Computed values

[the learned potential PET-MAD, at its own relaxed structure and not DFT's] BiPd₂Sc₂ in P3̄m1: volume of the structure optimised with an ML potential alone = 20.58 Å³/atom, formation energy from geometry optimization with a machine learning interatomic potential alone = -0.843 eV/atom, E_hull (ML potential only, no DFT relaxation) = 84 meV per atom
[a learned potential, which relaxed it where DFT didn't] Na₅SiP₃ in C2/m: volume of the structure optimised with an ML potential alone = 20.70 Å³/atom, formation energy from geometry optimization with a machine learning interatomic potential alone = -0.478 eV/atom, E_hull (ML potential only, no DFT relaxation) = 30 meV per atom
[a learned potential, which relaxed it where DFT didn't] Cs3Au4 in Immm: volume of the structure optimised with an ML potential alone = 35.19 Å³/atom, formation energy from geometry optimization with a machine learning interatomic potential alone = -0.121 eV/atom, E_hull (ML potential only, no DFT relaxation) = 67 meV per atom
[a learned potential, which relaxed it where DFT didn't] Cu₂Sr₃Te in P3m1: volume of the structure optimised with an ML potential alone = 32.88 Å³/atom, formation energy from geometry optimization with a machine learning interatomic potential alone = -0.621 eV/atom, E_hull (ML potential only, no DFT relaxation) = 87 meV per atom
[a learned potential, which relaxed it where DFT didn't] RuWP₂ in P6₃/mmc: volume of the structure optimised with an ML potential alone = 14.16 Å³/atom, formation energy from geometry optimization with a machine learning interatomic potential alone = -0.390 eV/atom, E_hull (ML potential only, no DFT relaxation) = 121 meV per atom
[a learned potential, which relaxed it where DFT didn't] PbAg₃O₄ in Pm3̄m: volume of the structure optimised with an ML potential alone = 12.96 Å³/atom, formation energy from geometry optimization with a machine learning interatomic potential alone = -0.219 eV/atom, E_hull (ML potential only, no DFT relaxation) = 203 meV per atom
[a learned potential, which relaxed it where DFT didn't] Ru₆Ge₅Sb₃ in P1: volume of the structure optimised with an ML potential alone = 16.91 Å³/atom, formation energy from geometry optimization with a machine learning interatomic potential alone = -0.280 eV/atom, E_hull (ML potential only, no DFT relaxation) = 67 meV per atom
[a learned potential, which relaxed it where DFT didn't] TlZr3BTe3 in P63/m: volume of the structure optimised with an ML potential alone = 24.18 Å³/atom, formation energy from geometry optimization with a machine learning interatomic potential alone = -0.828 eV/atom, E_hull (ML potential only, no DFT relaxation) = 111 meV per atom